The band of the bend of OH bonded to three La (mixed with the antisymmetric La-O stretch of OH bonded to three La; the 6th highest in wavenumber of 6 such; 6 modes per cell) on hydroxylated hexagonal La2O3(0001) surface with 10.0 OH/nm² (1.2 nm² cell) was studied in r2SCAN+rVV10 (remark: one of several forms of this termination), where its proportion of the band due to the named motion equals 62 %. The band of the skeletal bend at N bonded to two C and Ga (mixed with the Ga-N stretch of N bonded to two C and Ga; skeletal bend at Ga bonded to four N; one mode per cell) at the reacting site after the step SiMe3(NMe2) → SiMe3* + NMe2* on clean GaN(10-10) (1.0 nm² cell) was studied in r2SCAN+rVV10 (remark: the product may have lower forms), where its proportion of the band due to the named motion equals 41 %. The band of the rock of CH3 bonded to C (4 modes per cell) at the reacting site after the step Ru(dmbd)(CO)3 → Ru(dmbd)(CO)2* + CO* (dmbd = 2,3-dimethylbutadiene) on bare Mo(110) (1.1 nm² cell) was studied in r2SCAN+rVV10 (remark: the product may have lower forms), where its proportion of the band due to the named motion equals 62 %. Within r2SCAN+rVV10, the band of the scissor of CH2 bonded to C and N (mixed with the antisymmetric deformation of CH3 bonded to C; 5 modes per cell) at the reacting site after the step O-H* + Hf(NEt2)4 → O-Hf(NEt2)3* + HNEt2 on SiO2(101) (α-cristobalite, 4.9 single silanols/nm²) (1.6 nm² cell) (remark: the product may have lower forms) is found to have a proportion of the band due to the named motion of 66 %. The band of the torsion of OH bonded to Ga (mixed with the rock of CH3 bonded to Sn; one mode per cell) at the reacting site after the step O-SnMe3* + H2O → O-SnMe2(OH)* + CH4 (earlier: SnMe4 binds at O-H and loses Me as CH4) on amorphous InGaZnO4 with a surface OH density of 6.9 nm⁻² (1.2 nm² cell) was studied in r2SCAN+rVV10 (remark: one small patch, and a learned potential made the glass; the product may have lower forms), where its proportion of the band due to the named motion equals 61 %. The band of the skeletal bend at CH bonded to two C and Co (mixed with the antisymmetric Co-C stretch of CH bonded to two C and Co; 2 modes per cell) at the reacting site after the step CoCp(CO)2 → Co(C5H5)(CO)* + CO* on bare ruthenium (0001) substrate (1.0 nm² cell) was studied in r2SCAN+rVV10 (remark: the product may have lower forms), where its proportion of the band due to the named motion equals 74 %. The band of the torsion of OH bonded to Si (one mode per cell) at the reacting site after the step O-H* + Hf(NMe2)4 → O-Hf(NMe2)3* + HNMe2 on (0001) face of 4H-SiC with each surface silicon capped by a single OH group (1.0 nm² cell) was studied in r2SCAN+rVV10 (remark: an idealized termination; the product may have lower forms), where its proportion of the band due to the named motion equals 60 %. Within r2SCAN+rVV10, the band of the symmetric N-C stretch of CH3 bonded to N (mixed with the rock of CH3 bonded to N; 2 modes per cell) at the reacting site after the step N-H* + SiMe2(NMe2)2 → N-SiMe(NMe2)2* + CH4 on (0001)-oriented β-Si3N4 with 6.0 NH2 and 6.0 NH surface species per nm² (1.5 nm² cell) (remark: the product may have lower forms) is found to have a proportion of the band due to the named motion of 60 %. Within r2SCAN+rVV10, the band of the bend of CH bonded to two C (mixed with the C-C stretch of CH bonded to two C; the 3rd highest in wavenumber of 7 such; 2 modes per cell) at the reacting site after the step Si-H* + CoCp2 → Si-C5H5* + CoH(C5H5) on dimerized Si(100) slab (2×1 reconstruction, one terminal H per dimer atom) (1.2 nm² cell) (remark: the product may have lower forms) is found to have a proportion of the band due to the named motion of 75 %. Within r2SCAN+rVV10, the band of the twist of CH2 bonded to two C (one mode per cell) at the reacting site after the step O-H* + Si(nPr)Cl3 → O-Si(nPr)Cl2* + HCl on hydroxyl-terminated α-Al2O3(0001) (15.3 μ-OH/nm²) (1.4 nm² cell) (remark: the product may have lower forms) is found to have a proportion of the band due to the named motion of 59 %. The band of the skeletal bend at Mo bonded to four F and three O (mixed with the Mo-F stretch of F bonded to Hf and Mo; skeletal bend at Hf bonded to two F and six O; one mode per cell) at the reacting site after the step O-MoF5* + H2O → O-MoF4(OH)* + HF (earlier: MoF6 binds at O-H and loses F as HF) on hydroxylated m-HfO2(-111) with 2.3 terminal and 2.3 bridging OH groups per nm² (1.3 nm² cell) was studied in r2SCAN+rVV10 (remark: other bonds also changed, which the equation doesn't show; the product may have lower forms; less sure, as it couples to atoms that were held), where its proportion of the band due to the named motion equals 31 %. Within r2SCAN+rVV10, the band of the bend of GeH bonded to B and two Ge (mixed with the Ge-B stretch of BH2 bonded to two Ge; skeletal bend at GeH bonded to B and two Ge; the lower in wavenumber of 2 such; one mode per cell) at the reacting site after the step BH3(g) → BH2* + H* (at the two atoms of one dimer (bare Ge and bare Ge)) on clean Ge(001)-2×1 (2.6 nm² cell) (remark: other bonds also changed, which the equation doesn't show; the product may have lower forms) is found to have a proportion of the band due to the named motion of 43 %.